DFT results

We ran r²SCAN+SOC on the (100) surface of Pd2Au3Sn2 in C2/m (13.8 Å film) and found that its WF is 4.53 eV.
We ran r2SCAN meta-GGA on a (110) film of TiTa2Ru4Al (about 9 Å thick) and found that its WF is 4.60 eV.